Task: estimate the DFT-LDA result for HfTi2VO8 [P2] (+1% uniaxial strain along [010]).
Answer: lattice parameter a 5.313 Å, b-axis length 5.401 Å, lattice parameter c 5.500 Å, density 5.443 g/cm³, average nearest-neighbor distance ⟨dNN⟩ 1.908 Å and d_min(V–first shell) 1.883 Å

Q: What does r2SCAN meta-GGA give for ordered Zr0.25Ti0.75Si0.75Ge0.25 [Pm]?
A: The D(E) averaged from about 0.2 eV below to about 0.2 eV above EF is 0.358 states/eV per atom.

Q: What does revPBE give for BaZnNF [P4/nmm]?
A: The average electron effective mass is 0.33 m₀.

Q: What does PET-OMat-S (machine-learned potential) give for EuGe2 [P6/mmm] (+3% biaxial strain in the (0001) plane, other dimensions held)?
A: The E_strained − E_unstrained is 15.84 meV atom⁻¹ and the average in-plane stress (tensile positive) is 3.427 GPa.

Experimentally, unstrained ZnSe (zincblende, F-43m) has a hole mass of 0.6 m_e (300 K).
Task: estimate the DFT (PBEsol) result for ZnSe [R3m] (+0.5% biaxial strain in the (0001) plane).
Answer: hole conductivity effective mass (directional harmonic mean) 0.230 m₀, E_strained − E_unstrained 0.362 meV atom⁻¹ and average in-plane stress (tensile positive) 0.648 GPa

Q: What does PET-MAD-S 1.6 (machine-learned potential) give for Pb7S2Se5 [C2/m]?
A: The bulk modulus B is 50 GPa.

Q: What does DFT (PBEsol) give for HfSi2O6 [C222]?
A: The average electron effective mass is 0.57 m₀.

Task: estimate the PET-OMat-S (machine-learned potential) result for Ir3Ni3GeSi2 [P-6] (-0.75% biaxial strain in the (0001) plane).
Answer: volume per atom 13 Å3/atom